First-principles data

Task: estimate the r2SCAN+rVV10 result for the (001) surface of Hf3AlN (Cmcm).
Answer: E_surf 2.3 J m-2